Simulation summary

Calculations on Al2GaNP2 [P3m1] with DFT (r2SCAN) yield an enthalpy of formation of -0.54 eV per atom.
Calculations on Si3Sn [P-3m1] (-1% biaxial strain in the (10-10) plane) with PBE0 yield a theoretical electronic band gap of 0.95 eV.
With DFT (r2SCAN), we obtain for Nb3Se8Ta [P2/m] (+0.5% biaxial strain in the (100) plane) a largest Nb–ligand distance in the first coordination shell of 2.677 Å and a strain along the (100) plane normal of -0.477 %.
With RPBE, we obtain for Si2GeSb4 [P21/m] a DOS within ~0.4 eV of EF of 0.361 states/eV per atom.
Calculations on Bi2OSr4 [I4/mmm] with PBE+D3(BJ) (remark: doubtful: it includes the strain energy of another functional's geometry) yield an enthalpy of formation of -1.65 eV per atom.
With DFT (r2SCAN), we obtain for Fe2RbS3 [Cmcm] (+0.8% uniaxial strain along [100]) a net magnetization of 0.83 μB per atom.
Calculations on BaGaLi3Te4 [P-43m] with PET-OMAD-S (machine-learned potential) yield a volume per atom of 32.6 Å^3/atom.
Calculations on AgCo2Pd [P-6m2] (+1.6% uniaxial strain along [1-100], other dimensions held) with DFT (PBE) yield a mean nearest-neighbor separation of 2.662 Å, a smallest first-neighbour distance of palladium of 2.629 Å and a largest Pd–ligand distance in the first coordination shell of 2.733 Å.